Calculated properties

Within LDA, Pt4RhCu5 (space group C2/m) is found to have a density of states within about 0.2 eV of the Fermi energy of 0.876 states/eV per atom.

Pt2Cu (space group Fd-3m) was studied in r²SCAN+SOC, where its density of states within about 0.2 eV of the Fermi energy equals 0.471 states/eV per atom.

Within LAK, CdSnS (space group P3m1) ((0001) biaxial strain, ε = +1.2%) is found to have a density of states within about 0.2 eV of the Fermi energy of 0.308 states/eV per atom and a mean Fermi velocity ⟨vF⟩ of 6.795 10⁵ m/s.

Mn3Ni5 (space group Cmmm) (-1% uniaxial deformation along [010]) was studied in r2SCAN, where its density of states within about 0.2 eV of the Fermi energy equals 0.454 states/eV per atom, its degree of spin polarisation around EF equals -27.71 % and its highest spin magnetic moment among all atomic sites equals 3.628 μ_B.

Within HSE06, PbSnCdSe3 (space group I4mm) (lattice parameters set to PbSnZnSe3 values) is found to have a density of states within about 0.2 eV of the Fermi energy of 0.036 states/eV per atom.

PtPd2Ni6 (space group C2/m) (lattice parameters set to PtPd2Cu6 values) was studied in HSE06, where its density of states within about 0.2 eV of the Fermi energy equals 0.326 states/eV per atom, its degree of spin polarisation around EF equals -36.00 % and its highest spin magnetic moment among all atomic sites equals 1.231 μ_B.

Within rVV10, SnZrVTe6 (space group Cm) is found to have a density of states within about 0.2 eV of the Fermi energy of 0.714 states/eV per atom, a degree of spin polarisation around EF of 32.15 % and a highest spin magnetic moment among all atomic sites of 1.351 μ_B.

Ti4SnSiC2 (space group P-6m2) was studied in r²SCAN+D3(BJ)-ATM, where its density of states within about 0.2 eV of the Fermi energy equals 0.390 states/eV per atom.